DFT results

| Crystal | Space group | Method | Result |
|---|---|---|---|
| TaO(PO4) | P4/n | r2SCAN meta-GGA | ΔHf -2.79 eV/atom |
| Bi3SeBr7 | P3m1 | r2SCAN meta-GGA | shear modulus G 6 GPa; Young's modulus 14 GPa |
| tetragonal MoAc₂O₆(114) slab | I4₁/acd | r2SCAN meta-GGA | E_surf 0.69 J m-2 |
| MnV2Se3 | P63/mcm | r2SCAN meta-GGA | ΔHf -1.01 eV/atom |
| trigonal Sn₄Cu₃I | P3̄m1 | r²SCAN+rVV10 | volume per atom 22.9 Å³ per atom |
| monoclinic ZrMg₃Ca₆Li₂S₁₂(205̄) slab | C2 | r²SCAN+rVV10 | E_surf 0.70 J m-2 |
| trigonal MoB₂S₄ | P3m1 | r²SCAN+rVV10 | shear modulus G 43 GPa; Young's modulus 104 GPa |
| Sc6RuTe2 | P-62m | DFT-LDA | bulk modulus B 86 GPa |